Crystal; Case; Functional; Remark; Result
bare monoclinic HfO2(001); C atom (bonded to 2 C and O) of intact adsorbed acetylacetone (enol), coverage 0.95 per nm²; r2SCAN+rVV10; "the surface is metastable, as it has a lower form; at best metastable, as a reacted form is lower; a bond of the surface opens"; "shortest C–C bond length 1.34 Å; largest bond length d(C–C) 1.49 Å; carbon–oxygen bond length 1.36 Å; height along the surface normal, measured from the adsorbate-free slab's topmost heavy atom 1.8 Å"
(-111)-oriented monoclinic ZrO2 after surface hydroxylation (4.5 × 10¹⁴ OH/cm² in bridging sites); "C atom (in C5H9O2; bonded to 4 C) of reacted tBuCOOH (split into C5H9O2 (on Zr) and H (on O)), adsorbed at a surface density of 0.75 × 10¹⁴ per cm²"; r2SCAN+rVV10; other products may be lower; "shortest C–C bond length 1.52 Å; largest bond length d(C–C) 1.54 Å; height along the surface normal, measured from the adsorbate-free slab's topmost heavy atom 2.6 Å"
(0001) face of ruthenium with 25% of its hcp hollows filled by oxygen in a 2×2 superstructure; C atom (bonded to 4 C) of intact adsorbed tBuCOOH, adsorbed at a surface density of 0.99 × 10¹⁴ per cm²; r2SCAN+rVV10; -; "shortest C–C bond length 1.51 Å; largest bond length d(C–C) 1.54 Å; height along the surface normal, measured from the adsorbate-free slab's topmost heavy atom 3.2 Å"
adsorbate-free Ir(111); "C atom (in C9H15Pt; bonded to 3 C and Pt) of the adsorbed product of the step Pt(MeCp)Me3 → C9H15Pt* + H* (Pt(MeCp)Me3 dissociates at a C-H bond of the ring's methyl), adsorbed at a surface density of 0.98 × 10¹⁴ per cm²"; r2SCAN+rVV10; the product may have lower forms; "shortest C–C bond length 1.45 Å; largest bond length d(C–C) 1.46 Å; carbon–platinum bond length 2.48 Å; height along the surface normal, measured from the adsorbate-free slab's topmost heavy atom 2.3 Å"
adsorbate-free Pt(111); "C atom (in C9H9O3Ru; bonded to 3 C and Ru; one of 2 alike) of the adsorbed product of the step Ru(dmbd)(CO)3 → C9H9O3Ru* + H* (Ru(dmbd)(CO)3 dissociates at a C-H bond of one of the diene's methyls; dmbd = 2,3-dimethylbutadiene), adsorbed at a surface density of 0.94 × 10¹⁴ per cm²"; r2SCAN+rVV10; "the program warned about the relaxation's electronic state; the product may have lower forms"; "shortest C–C bond length 1.43 Å; largest bond length d(C–C) 1.49 Å; carbon–ruthenium bond length 2.34 Å; height along the surface normal, measured from the adsorbate-free slab's topmost heavy atom 3.4 Å"
gaseous tris(methylcyclopentadienyl)yttrium (Y(MeCp)3); "C atom (bonded to 3 C and Y; one of 3 alike), isolated molecule"; r2SCAN+rVV10; -; "shortest C–C bond length 1.41 Å; largest bond length d(C–C) 1.50 Å; carbon–yttrium bond length 2.69 Å"
clean (100) surface of TiN; "C atom (in C4F5; bonded to 2 C, and to Ti of the surface) of reacted hexafluorobutadiene (split into C4F5 (on Ti) and F (on Ti)), adsorbed at a surface density of 0.86 × 10¹⁴ per cm²"; r2SCAN+rVV10; other products may be lower; "shortest C–C bond length 1.32 Å; largest bond length d(C–C) 1.43 Å; adsorbate–surface C–Ti bond length 2.20 Å; height along the surface normal, measured from the adsorbate-free slab's topmost heavy atom 2.2 Å"
a-Si3N4 with 4.3 NH2 sites and 4.3 NH sites per nm² of surface; "C atom (in C6H10; bonded to 2 C, and to Si of the surface) of reacted 3-hexyne (inserted into a surface Si-N bond), adsorbed at a surface density of 0.86 × 10¹⁴ per cm²"; r2SCAN+rVV10; "one small patch, and a learned potential made the glass; the surface is metastable, as it has a lower form; other products may be lower"; "shortest C–C bond length 1.35 Å; largest bond length d(C–C) 1.51 Å; adsorbate–surface C–Si bond length 1.85 Å; height along the surface normal, measured from the adsorbate-free slab's topmost heavy atom -0.1 Å"